Calculated properties

Calculations on the band of the O-C stretch of CH bonded to two C and O (mixed with the C-C stretch of CH3 bonded to C; rock of CH3 bonded to C; one mode per cell) at the reacting site after the step AlMe2(OiPr) → AlMe(OiPr)* + Me* on bare Ru(0001) (1.0 nm² cell) with r2SCAN+rVV10 (remark: the product may have lower forms) yield a ⟨d⟩ of the stretching bonds of 1.438 Å, a Cartesian IFC between the bonded atoms in the bond direction of 14.3 eV/Å² and an assigned motion's contribution to the vibrational band of 49 %.